First-principles data

CaSi2 (P4_332) by r2SCAN => number of 3p electrons per silicon atom in filled states 3.3, occupied Si 3p band center relative to the Fermi level -3.85 eV
CsCaIrCl6 (P312) by r2SCAN+rVV10 => number of 5p electrons per cesium atom in filled states 6.0, centroid of the occupied Cs 5p PDOS (E_VBM = 0) -7.44 eV, number of 5d electrons per iridium atom in filled states 7.4, centroid of the occupied Ir 5d PDOS (E_VBM = 0) -2.02 eV, number of 3p electrons per chlorine atom in filled states 5.5, centroid of the occupied Cl 3p PDOS (E_VBM = 0) -2.90 eV
Na2In2SiS6 (Cc) by r2SCAN => number of 5s electrons per indium atom in filled states 0.9, centroid of the occupied In 5s PDOS (E_VBM = 0) -5.61 eV, number of 5p electrons per indium atom in filled states 1.5, number of 3p electrons per silicon atom in filled states 2.2, number of 3p electrons per sulfur atom in filled states 4.8, centroid of the occupied S 3p PDOS (E_VBM = 0) -1.61 eV
AcAl3(BO3)4 (R32) by r2SCAN => number of 2p electrons per boron atom in filled states 1.0, centroid of the occupied B 2p PDOS (E_VBM = 0) -4.94 eV, number of 2p electrons per oxygen atom in filled states 4.9, centroid of the occupied O 2p PDOS (E_VBM = 0) -3.27 eV
ordered Cs1.5Na0.5HgH4 (P-3m1) by r2SCAN => number of 5p electrons per cesium atom in filled states 6.0, centroid of the occupied Cs 5p PDOS (E_VBM = 0) -7.59 eV, number of 5d electrons per mercury atom in filled states 9.9, centroid of the occupied Hg 5d PDOS (E_VBM = 0) -5.62 eV, number of 1s electrons per hydrogen atom in filled states 1.5, centroid of the occupied H 1s PDOS (E_VBM = 0) -1.54 eV
Rh3Ge2 (P-3m1) by r2SCAN => number of 4d electrons per rhodium atom in filled states 8.4, occupied Rh 4d band center relative to the Fermi level -2.77 eV, number of 4s electrons per germanium atom in filled states 1.3, occupied Ge 4s band center relative to the Fermi level -9.77 eV, number of 4p electrons per germanium atom in filled states 2.6, occupied Ge 4p band center relative to the Fermi level -4.47 eV
CrSbTe (P2_13) by r2SCAN => number of 5s electrons per tellurium atom in filled states 1.8, centroid of the occupied Te 5s PDOS (E_VBM = 0) -11.28 eV, number of 5p electrons per tellurium atom in filled states 4.3, centroid of the occupied Te 5p PDOS (E_VBM = 0) -2.90 eV
BaEu6H2Si3B6O26 (P6mm) by r2SCAN => number of 2p electrons per oxygen atom in filled states 4.9, centroid of the occupied O 2p PDOS (E_VBM = 0) -2.78 eV
AsTe3 (R-3m) by r2SCAN+rVV10 => number of 5p electrons per tellurium atom in filled states 4.0, occupied Te 5p band center relative to the Fermi level -3.43 eV
C6H8N2O2 (P-1) by r2SCAN+rVV10 => number of 2p electrons per nitrogen atom in filled states 3.6, centroid of the occupied N 2p PDOS (E_VBM = 0) -6.03 eV
MgCd2MnTe4 (Pmm2) by r2SCAN+rVV10 => number of 4d electrons per cadmium atom in filled states 10, centroid of the occupied Cd 4d PDOS (E_VBM = 0) -8.12 eV, number of 3d electrons per manganese atom in filled states 5.4, centroid of the occupied Mn 3d PDOS (E_VBM = 0) -2.77 eV, number of 5s electrons per tellurium atom in filled states 1.9, centroid of the occupied Te 5s PDOS (E_VBM = 0) -10.58 eV
Na2BaAg2Sb2 (R-3m) by r2SCAN+rVV10 => number of 5p electrons per antimony atom in filled states 4.6, centroid of the occupied Sb 5p PDOS (E_VBM = 0) -2.33 eV
Ba5Dy8Zn4O21 (I4/m) by r2SCAN => number of 5p electrons per barium atom in filled states 5.9, centroid of the occupied Ba 5p PDOS (E_VBM = 0) -11.12 eV, number of 5d electrons per dysprosium atom in filled states 1.3, centroid of the occupied Dy 5d PDOS (E_VBM = 0) -2.71 eV, number of 3d electrons per zinc atom in filled states 9.9, centroid of the occupied Zn 3d PDOS (E_VBM = 0) -4.91 eV
ordered TiNiCuIn0.5Ga0.5 (P-4m2) by r2SCAN => number of 4p electrons per gallium atom in filled states 2.9, occupied Ga 4p band center relative to the Fermi level -3.50 eV
ZrNi2Ge2 (P4/nmm) by r2SCAN => number of 4d electrons per zirconium atom in filled states 3.1, occupied Zr 4d band center relative to the Fermi level -2.49 eV, number of 3d electrons per nickel atom in filled states 8.9, occupied Ni 3d band center relative to the Fermi level -2.40 eV, number of 4s electrons per germanium atom in filled states 1.4, occupied Ge 4s band center relative to the Fermi level -9.68 eV
K2CrHf2S6 (C2/m) by r2SCAN => number of 3p electrons per potassium atom in filled states 6.0, centroid of the occupied K 3p PDOS (E_VBM = 0) -15.09 eV, number of 3d electrons per chromium atom in filled states 4.7, centroid of the occupied Cr 3d PDOS (E_VBM = 0) -2.30 eV, number of 5d electrons per hafnium atom in filled states 2.6, number of 3p electrons per sulfur atom in filled states 4.8
Ba8RhPdAu2 (P2/m) by r2SCAN => number of 5d electrons per gold atom in filled states 9.8, occupied Au 5d band center relative to the Fermi level -4.85 eV
Y3IrAl3Sn2 (P-62m) by r2SCAN => number of 4d electrons per yttrium atom in filled states 2.2, occupied Y 4d band center relative to the Fermi level -2.64 eV, number of 5d electrons per iridium atom in filled states 8.1, occupied Ir 5d band center relative to the Fermi level -3.20 eV, number of 3p electrons per aluminum atom in filled states 2.2, occupied Al 3p band center relative to the Fermi level -3.67 eV
CsTaTeO6 (P312) by r2SCAN => number of 5p electrons per tellurium atom in filled states 1.2, centroid of the occupied Te 5p PDOS (E_VBM = 0) -4.98 eV, number of 2p electrons per oxygen atom in filled states 4.9, centroid of the occupied O 2p PDOS (E_VBM = 0) -1.96 eV
eta-carbide Nb4Ni2C by r2SCAN => number of 4d electrons per niobium atom in filled states 4.2, occupied Nb 4d band center relative to the Fermi level -2.38 eV, number of 3d electrons per nickel atom in filled states 8.7, occupied Ni 3d band center relative to the Fermi level -2.20 eV, number of 2p electrons per carbon atom in filled states 3.2, occupied C 2p band center relative to the Fermi level -4.07 eV
ZrPdCuGa (F-43m) by r2SCAN => number of 4s electrons per gallium atom in filled states 1.2, occupied Ga 4s band center relative to the Fermi level -7.01 eV, number of 4p electrons per gallium atom in filled states 2.6, occupied Ga 4p band center relative to the Fermi level -3.04 eV
Cu2NiTe3 (P2_1/m) by r2SCAN+rVV10 => number of 3d electrons per copper atom in filled states 9.7, occupied Cu 3d band center relative to the Fermi level -3.00 eV, number of 3d electrons per nickel atom in filled states 8.9, occupied Ni 3d band center relative to the Fermi level -2.27 eV, number of 5s electrons per tellurium atom in filled states 1.9, occupied Te 5s band center relative to the Fermi level -11.56 eV
LaYS3 (P2_1/m) by r2SCAN => number of 5d electrons per lanthanum atom in filled states 1.7, number of 4f electrons per lanthanum atom in filled states 0.2, centroid of the occupied La 4f PDOS (E_VBM = 0) -1.67 eV, number of 4d electrons per yttrium atom in filled states 1.7, number of 3p electrons per sulfur atom in filled states 4.7, centroid of the occupied S 3p PDOS (E_VBM = 0) -2.09 eV
MgCoRhGa (F-43m) by r2SCAN => number of 4p electrons per gallium atom in filled states 2.7, occupied Ga 4p band center relative to the Fermi level -3.53 eV
Co3Sb(PO4)4 (Pm) by r2SCAN+U => number of 3d electrons per cobalt atom in filled states 7.0, centroid of the occupied Co 3d PDOS (E_VBM = 0) -3.55 eV, number of 5s electrons per antimony atom in filled states 0.8, centroid of the occupied Sb 5s PDOS (E_VBM = 0) -11.36 eV, number of 5p electrons per antimony atom in filled states 1.1, centroid of the occupied Sb 5p PDOS (E_VBM = 0) -7.91 eV
MnPd4Sb (C2/m) by r2SCAN => number of 5p electrons per antimony atom in filled states 3.3, occupied Sb 5p band center relative to the Fermi level -4.69 eV
TlCdMoF6 (P-31c) by r2SCAN+U => number of 4d electrons per molybdenum atom in filled states 3.8, centroid of the occupied Mo 4d PDOS (E_VBM = 0) -2.42 eV, number of 2p electrons per fluorine atom in filled states 5.7, centroid of the occupied F 2p PDOS (E_VBM = 0) -4.30 eV
Sr2CuSi (Amm2) by r2SCAN => number of 3d electrons per copper atom in filled states 9.8, occupied Cu 3d band center relative to the Fermi level -3.27 eV, number of 3p electrons per silicon atom in filled states 4.1, occupied Si 3p band center relative to the Fermi level -2.07 eV
ScFe4Sb12 (Im-3) by r2SCAN => number of 5p electrons per antimony atom in filled states 3.3, occupied Sb 5p band center relative to the Fermi level -3.27 eV
ZrPd2 (I4/mmm) by r2SCAN => number of 4d electrons per zirconium atom in filled states 2.8, occupied Zr 4d band center relative to the Fermi level -2.47 eV, number of 4d electrons per palladium atom in filled states 9.3, occupied Pd 4d band center relative to the Fermi level -3.08 eV
Tl2AgICl4 (P2/m) by r2SCAN+rVV10 => number of 6s electrons per thallium atom in filled states 2.0, centroid of the occupied Tl 6s PDOS (E_VBM = 0) -3.61 eV, number of 6p electrons per thallium atom in filled states 0.8, number of 4d electrons per silver atom in filled states 9.8, centroid of the occupied Ag 4d PDOS (E_VBM = 0) -2.24 eV, number of 5p electrons per iodine atom in filled states 4.6
C9H20N2O4 (Cmc21) by r2SCAN+rVV10 => number of 2p electrons per carbon atom in filled states 3.0, centroid of the occupied C 2p PDOS (E_VBM = 0) -4.26 eV, number of 1s electrons per hydrogen atom in filled states 0.7, centroid of the occupied H 1s PDOS (E_VBM = 0) -4.89 eV, number of 2p electrons per oxygen atom in filled states 4.6, centroid of the occupied O 2p PDOS (E_VBM = 0) -3.03 eV